Calculated properties

Compound & Space group & Functional & Result \\
\hline
Al$_{5}$GaFe$_{4}$ & Pmmm, #47 & r²SCAN & elastic constant C$_{11}$ 195 GPa; elastic constant C$_{12}$ 86.7 GPa; elastic constant C$_{13}$ 78.0 GPa; elastic constant C$_{22}$ 123 GPa; elastic constant C$_{23}$ 90.7 GPa; elastic constant C$_{33}$ 220 GPa \\
InSrAs & P3m1, #156 & r²SCAN+rVV10 & mean atomic volume 29.6 Å3/atom \\
Mg$_{6}$Se$_{5}$S & C2/m, #12 & r²SCAN shifted to the HSE06 gap & n$_{∞}$ 2.39; high-frequency dielectric constant ε$_{∞}$ 5.70; n(589 nm) 2.50; optical birefringence (λ → ∞) 0.001; Δn at 589 nm 0.001; Abbe no. 18 \\
Co$_{11}$TiY & Imm2, #44 & r²SCAN & DOS at E$_{F}$ 0.74 per eV per atom \\